Computed values

crystal  symmetry  system  theory  remark  result
intermetallic V₃Ga₂  P4/mbm  (100) facet, 9.8 Å film  r2SCAN meta-GGA  -  density of states within about 0.2 eV of the Fermi energy 0.821 states/eV per atom
intermetallic MgYAu₂Zn₂  P-3m1  -  DFT-LDA  -  density of states within about 0.2 eV of the Fermi energy 0.471 states/eV per atom
Sb4Se3Te3  Immm  (010) surface, 9.1 Å film  DFT-LDA  -  density of states within about 0.2 eV of the Fermi energy 0.484 states/eV per atom
intermetallic Pt₂SnBi  P-6m2  (11-20) facet, 8.5 Å film  optB86b-vdW  doubtful  density of states within about 0.2 eV of the Fermi energy 0.523 states/eV per atom
intermetallic TiIr₂RhAl₄  R-3m  (11-20) facet, 10.7 Å film  DFT-LDA  not the ground state  density of states within about 0.2 eV of the Fermi energy 0.615 states/eV per atom; spin polarisation near the Fermi level 15.33 %; highest spin magnetic moment among all atomic sites 0.808 Bohr magnetons
intermetallic SrPtAl₂  R-3m  (11-20) facet, 8.6 Å film  HSE06 hybrid DFT  doubtful  density of states within about 0.2 eV of the Fermi energy 0.482 states/eV per atom
In₄PAs₃  R-3m  -  r2SCAN+D3(BJ)  -  density of states within about 0.2 eV of the Fermi energy 0.518 states/eV per atom
WRh3  P63/mmc  -  HSE06 hybrid DFT  -  density of states within about 0.2 eV of the Fermi energy 0.591 states/eV per atom
scandium molybdenum arsenide (Sc₆MoAs₂)  P-62m  (10-10) facet, 12.6 Å film  r2SCAN meta-GGA  -  density of states within about 0.2 eV of the Fermi energy 0.758 states/eV per atom
SrMg2Rh2  P4/mbm  (100) surface, 11.6 Å film  HSE06 hybrid DFT  -  density of states within about 0.2 eV of the Fermi energy 0.356 states/eV per atom
intermetallic AuCuIn  I4/mmm  (001) facet, 6.8 Å film  HSE06 hybrid DFT  -  density of states within about 0.2 eV of the Fermi energy 0.388 states/eV per atom
plutonium nickel carbide (PuNiC₂)  Amm2  -  r2SCAN meta-GGA  -  density of states within about 0.2 eV of the Fermi energy 0.717 states/eV per atom; average electron speed at the Fermi level 1.646 10⁵ m/s; spin polarisation near the Fermi level 60.90 %; highest spin magnetic moment among all atomic sites 4.999 Bohr magnetons